First-principles data

ωB97X-D3(BJ) gives gaseous FeO(OH)⁻ (quintet, anion of: hydroxooxoiron) a smallest iron–oxygen internuclear separation (central atom to ligand) of 1.677 Å, a center-to-ligand d_max(Fe–O) of 1.908 Å and an angle O-Fe-O of 179 degrees.